Simulation summary

crystal, space group, system, functional, result, lab value
Pd₅Mg, "C2/m, No. 12", -, HSE06, average volume per atom 15.1 Å³/atom, -
NaLi₂YP₂, "P3̄m1, No. 164", -, PBEsol, calculated smallest direct gap 1.286 eV, -
WPd2Se6, C2/m, -, HSEsol, calculated energy band gap 0.00 eV, -
Bi₄SSeTe₄, "R3m, No. 160", uniaxial strain ∥ [112̄0]: -1%, r²SCAN+rVV10, avg. transverse strain ε_T 0.341 %, -
Heusler TiRu₂Si, -, -, r2SCAN, lattice constant a 5.966 angstrom; volumetric mass density 8.698 g cm⁻³; average nearest-neighbor distance 2.583 angstrom; shortest bond length from Ru to its first coordination sphere 2.583 angstrom; d_max from Ru to its first coordination shell 2.583 angstrom, "a = 5.96 Å (L2_1, powder, XRD Rietveld refinement)"
In₂Al₆AsPSb₆, "Cm, No. 8", "biaxial ε_∥ = -1.5%, (001) plane", PET-OMat-S (machine-learned potential), E_strained − E_unstrained 4.588 meV/atom; average in-plane stress (σ_xx + σ_yy)/2 (tensile > 0) -1.674 GPa, -
WSnS2Se2, P-3m1, -, r²SCAN+rVV10, average volume per atom 21.9 Å³/atom, -
Ru₃Ni₂Co₂, "C2/m, No. 12", -, PBEsol, average volume per atom 11.7 Å³/atom, -